DFT results

At the HSE06 level, the neutral H interstitial in Ge3Pd2Sc2 (P2_1/m, monoclinic) (28 atoms per supercell, pure elements as reference) (remark: doubtful: it includes the strain energy of another functional's geometry) shows a formation energy of 0.40 eV.
At the SevenNet-l3i5 (machine-learned potential) level, a neutral Ir vacancy in RuIrO4 (Cmmm) (24-atom cell, from the pure elements) shows a formation energy of 2.65 eV.
According to LDA, the neutral Mo self-interstitial in In3MoZr4 (P4/mmm, tetragonal) (32 atoms per supercell, pure elements as reference) (remark: doubtful: it includes the strain energy of another functional's geometry) has a formation energy of 1.93 eV.
At the r2SCAN+SOC level, a neutral vacant Hf site (next to 6 Hf, 1 Sc and 5 Zr) in Hf4Sc3Zr4 (P-1, triclinic) (44 atoms per supercell, pure elements as reference) (remark: doubtful: it includes the strain energy of another functional's geometry) shows a formation energy of 2.31 eV.
At the SevenNet-0 (machine-learned potential) level, a neutral vacant Ga site (site 3 of 4) in Al2As7Ga4In (R3m, rhombohedral) (42 atoms per supercell, pure elements as reference) shows a formation energy of 2.23 eV.
According to rMS-RPBEl, a neutral vacant O site (site 3 of 3) in Ba2Cu3O5 (Cmmm, orthorhombic) (50 atoms per supercell, pure elements as reference) (remark: doubtful: it includes the strain energy of another functional's geometry) has a formation energy of 2.06 eV.
According to SevenNet-0+D3(BJ) (machine-learned potential), a neutral Mg antisite on the Ga site in ordered Mg0.5Zn0.5GaAlO4 (Imm2, orthorhombic) (28 atoms per supercell, pure elements as reference) has a formation energy of -0.16 eV.
At the MACE-MPA-0 (machine-learned potential) level, a neutral vacant Nb site in ordered Ta0.75Nb0.25P (Imm2, orthorhombic) (32 atoms per supercell, pure elements as reference) shows a formation energy of 3.17 eV.
According to vdW-DF3-opt1, a neutral Cu vacancy in Sc2CuAl (P4/mmm) (32-atom cell, from the pure elements) (remark: doubtful: it includes the strain energy of another functional's geometry) has a formation energy of 1.25 eV.
At the vdW-DF3-opt1 level, a neutral Ge antisite on the Nb site (next to 9 Ge and 1 Si) in ordered TiNbGe3.5Si0.5 (C2, monoclinic) (24 atoms per supercell, pure elements as reference) (remark: doubtful: it includes the strain energy of another functional's geometry) shows a formation energy of 3.38 eV.
According to vdW-DF, a neutral vacant Pt site (site 2 of 7) in Pt13Rh3 (Amm2, orthorhombic) (Rh-rich environment, 32 atoms per supercell) (remark: doubtful: it includes the strain energy of another functional's geometry) has a formation energy of 0.27 eV.
At the r2SCAN level, the neutral H interstitial in SbY3 (P1, triclinic) (Y-rich environment, 32 atoms per supercell) shows a formation energy of -1.11 eV.
At the r2SCAN+D3(BJ) level, a neutral Cd-on-I antisite (3-fold site) in CdSb6S8I4 (P-1) (38-atom cell, from the pure elements) (remark: doubtful: it includes the strain energy of another functional's geometry) shows a formation energy of 2.51 eV.
At the r2SCAN level, a neutral vacant Ga site in Ga2Os (Fddd, orthorhombic) (Ga-rich environment, 36 atoms per supercell) shows a formation energy of 2.81 eV.
At the r2SCAN level, a neutral In antisite on the Sb site in ordered In0.75Ga0.25As0.75Sb0.25 (R3m, rhombohedral) (32 atoms per supercell, pure elements as reference) (remark: doubtful) shows a formation energy of 1.37 eV.
According to PET-OMAD-S (machine-learned potential), a neutral vacant Zr site in AuCu4Zr (F-43m, cubic) (24 atoms per supercell, pure elements as reference) has a formation energy of 3.39 eV.
According to PET-MAD-S 1.6 (machine-learned potential), a neutral vacant Al site (site 3 of 3) in AgAl6 (I4/mmm, tetragonal) (Ag-rich environment, 35 atoms per supercell) has a formation energy of 0.69 eV.
At the PBEsol level, a neutral vacant Si site in CaNbO7Si2 (C2, monoclinic) (33 atoms per supercell, pure elements as reference) shows a formation energy of 3.69 eV.
At the optB88-vdW level, a neutral vacant N site in In2Mg4N (I4_1/amd, tetragonal) (28 atoms per supercell, pure elements as reference) (remark: doubtful: it includes the strain energy of another functional's geometry) shows a formation energy of 2.58 eV.
According to PET-MAD-S 1.6 (machine-learned potential), a neutral vacant Nb site (site 2 of 2) in HfN6Nb2Ta3 (P3m1, trigonal) (48 atoms per supercell, pure elements as reference) has a formation energy of 1.64 eV.
At the r2SCAN+rVV10 level, a neutral Mn vacancy in ZrMnPt2 (P4/mmm) (32-atom cell, from the pure elements) (remark: doubtful: it includes the strain energy of another functional's geometry) shows a formation energy of 1.32 eV.
At the r2SCAN level, a neutral vacant Co site (site 2 of 3) in Co4TiW (P-6m2, hexagonal) (36 atoms per supercell, pure elements as reference) (remark: doubtful: it includes the strain energy of another functional's geometry) shows a formation energy of 1.29 eV.
At the MACE-MPA-0 (machine-learned potential) level, a neutral Al antisite on the In site (next to 4 As) in ordered In0.75Al0.25As0.75Sb0.25 (Pm, monoclinic) (32 atoms per supercell, pure elements as reference) shows a formation energy of -0.25 eV.
According to SevenNet-0 (machine-learned potential), a neutral O interstitial in Ag6GaAl (P4/mmm) (32-atom cell, from the pure elements) has a formation energy of -1.01 eV.
At the r2SCAN level, a neutral Ca vacancy in Ca3Pd4Al4 (I-42m) (33-atom cell, from the pure elements) shows a formation energy of 2.73 eV.
At the PBEsol level, a neutral Li interstitial in TaSi3C4 (Amm2) (32-atom cell, from the pure elements) shows a formation energy of 0.97 eV.
According to PET-OMAD-S (machine-learned potential), a neutral vacant Sn site (site 1 of 3) in AgCa2Sn4Zn3 (P-4m2, tetragonal) (30 atoms per supercell, pure elements as reference) (remark: doubtful: a label or description may not fit the structure that was computed) has a formation energy of 0.51 eV.
At the optB88-vdW level, the neutral H interstitial in AsO6PbPt (P312, trigonal) (27 atoms per supercell, pure elements as reference) (remark: doubtful: it includes the strain energy of another functional's geometry) shows a formation energy of -1.12 eV.
At the r2SCAN+D3(BJ)-ATM level, a neutral Th vacancy in ThTa2O7 (P-1) (40-atom cell, from the pure elements) (remark: doubtful: it includes the strain energy of another functional's geometry) shows a formation energy of 18.33 eV.
At the SevenNet-l3i5 (machine-learned potential) level, a neutral Mn vacancy in Mn2FeGa (P4/mmm) (32-atom cell, from the pure elements) shows a formation energy of 0.71 eV.
At the HSE06 level, a neutral Cu antisite on the Lu site in CuLuO2 (P6_3/mmc, hexagonal) (32 atoms per supercell, pure elements as reference) shows a formation energy of 9.50 eV.
According to PET-OMat-S (machine-learned potential), a neutral vacant Sc site (4-fold site) in BiS2Sc4 (P2_1/m, monoclinic) (28 atoms per supercell, pure elements as reference) has a formation energy of 1.43 eV.